[HSE] ScZrRh2 (Fm-3m), (110) surface, thickness t = 11.4 Å: theoretical bandgap energy = 0.00 eV
[HSE] MnZn2O3 (Cc), F substituting for O (site 1 of 3), 1 in 18: theoretical largest energy gap near the Fermi level = 1.428 eV, theoretical ε(lowest unoccupied) − ε(highest occupied) = 0.000 eV
[GGA-PBEsol] SrPtIn4 (Cmcm), (110) surface, thickness t = 4.4 Å: theoretical bandgap energy = 0.00 eV
[HSE] RbAuSeS2 (C2/c), (100) surface, 12.1 Å film (remark: doubtful: the cells may differ in a second way, such as a distortion that only some of them made, so their differences needn't come from the stated change): electron affinity = 2.92 eV
[r²SCAN+rVV10] Ag4Mn3Te8 (R-3m), Bi(Mn), on 1 of 6 sublattice sites (remark: doubtful: it includes the strain energy of another functional's geometry): energy of substitution = 1.12 eV
[PET-OMat-S (machine-learned potential)] Ti5Co3Al2 (P4/mmm), (110) surface, thickness t = 4.0 Å: γ_surf = 1.62 J/m2
[HSEsol] RbLiRuF6 (P312), (11-20) surface, 5.3 Å film (remark: doubtful: the run may have ended in a false, metastable or unconverged electronic or spin state): magnetization M = 0.22 μB per atom
[r²SCAN] Ba3W2O9 (R-3c), Zn(W), on 1 of 4 sublattice sites: net spin magnetic moment per cell = 4 μB, max. atomic spin moment ms = 0.740 μB